DFT results

Compound; System; Theory; Remark; Mean static electronic polarizability [Å³]
gaseous GaMe2; name: dimethylgallium; ωB97M-V without VV10//ωB97X-D3(BJ); not checked against measurements; 9.98